With r2SCAN meta-GGA, we obtain for rhombohedral Co4Ti3Zn in R-3m, rhombohedral a magnetisation of 0.23 T and a spin polarisation at Fermi level of 96 %.

With r2SCAN meta-GGA, we obtain for monoclinic EuFHO in C2/m, monoclinic a magnetisation of 1.47 T.